Computed values

[r2SCAN] In2ZnNi2 (Immm): formation enthalpy = -0.2 eV atom⁻¹